DFT results

Ir(MeCp)(COD)/O3 process for thermal ALD of Ir on Ir(111), doses: 10 Pa for 2 s then 100 Pa for 10 s, with 5 s purges, cod: 1,5-cyclooctadiene; a mean-field microkinetic model on RPBE//rev-vdW-DF2 (worse than guessing on published processes) (remark: this model missed its lab check; the model has no sink for the precursor's carbon, so any that stays limits growth; saturation is unsure, as dense layers rebuild the surface; etching; that may be false, as this functional puts deposition too far uphill; etching may be this functional's error); net Ir atom uptake per ALD cycle at 100 °C -1.6 atoms/nm²; net Ir atom uptake per ALD cycle at 200 °C -5.8e+06 atoms/nm²; net Ir atom uptake per ALD cycle at 300 °C -5.3e+06 atoms/nm²; net Ir atom uptake per ALD cycle at 400 °C -4.9e+06 atoms/nm²
thermal ALD of IrSi on Si-terminated IrSi(011) (axes b < a < c) from IrCp(CO)2, then SiCl4, then H2, doses: 10 Pa for 2 s then 100 Pa for 10 s then 100 Pa for 10 s, with 5 s purges; a mean-field microkinetic model on optB88-vdW//rev-vdW-DF2 (worse than guessing on published processes) (remark: this model missed its lab check; growth from the precursor alone may be false; the precursor already loosens a ligand as it lands; the model has no sink for the precursor's carbon, so any that stays limits growth; self-limited growth, off the film's composition, with solid C favoured); net Ir atom uptake per ALD cycle at 300 °C 3.5 atoms/nm²; net Si atom uptake per ALD cycle at 300 °C 0.23 atoms/nm²; net Ir atom uptake per ALD cycle at 400 °C 9.8 atoms/nm²; net Si atom uptake per ALD cycle at 400 °C 1.0 atoms/nm²